Simulation summary

At the DFT (r2SCAN) level, CePt3Al5 (Pnma) shows a total DOS at the Fermi energy calculated with SOC of 0.44 per eV per atom. At the r²SCAN+rVV10 level, K3SmU2S6 (C2/m) (remark: 4f levels left out) shows a total DOS at the Fermi energy calculated with SOC of 0.00 per eV per atom.